Computed values

## reaction Ru(chd)* → Ru(cyclo[CH2CHCHCHCHCH])* + H* on Ru(10-11), chd: 1,3-cyclohexadiene
harmonic transition-state theory on rev-vdW-DF2 results
remark: this method missed its lab check on barriers; the barrier may be too low, as DFT didn't follow the whole path
log10(kf/s⁻¹) at 200 °C: 8.3
log10(kf/s⁻¹) at 300 °C: 9.2
log10(kf/s⁻¹) at 400 °C: 9.9
log10 kb (s⁻¹ per site, unit coverages) at 300 °C: 2.4

## RhO(Me-amd)* → RhO* + Me-amd* over Rh(111), Me-amd: N,N'-dimethylacetamidinate
harmonic transition-state theory on r2SCAN+rVV10//rev-vdW-DF2 results
remark: the same calculation in rev-vdW-DF2 missed its lab check on barriers; the slab's lower magnetic state isn't used
log10(kf/s⁻¹) at 200 °C: 6.5
log10(kf/s⁻¹) at 300 °C: 7.8
log10(kf/s⁻¹) at 400 °C: 8.8
log10 kb (s⁻¹ per site, unit coverages) at 300 °C: 11.3

## reaction MoCp2* → Mo(cyclo[CCHCHCHCH])(Cp)* + H* on Mo(321)
harmonic transition-state theory on rev-vdW-DF2 results
remark: this method missed its lab check on barriers
log10(kf/s⁻¹) at 200 °C: 9.6
log10(kf/s⁻¹) at 300 °C: 10.3
log10(kf/s⁻¹) at 400 °C: 10.9
log10 kb (s⁻¹ per site, unit coverages) at 300 °C: 4.4

## Ir–H bond scission of IrH* to Ir* + H* over Ir(111)
harmonic transition-state theory on optB88-vdW//rev-vdW-DF2 results
remark: the same calculation in rev-vdW-DF2 missed its lab check on barriers
log10(kf/s⁻¹) at 200 °C: 8.9
log10(kf/s⁻¹) at 300 °C: 9.7
log10(kf/s⁻¹) at 400 °C: 10.2
log10 kb (s⁻¹ per site, unit coverages) at 300 °C: 10.4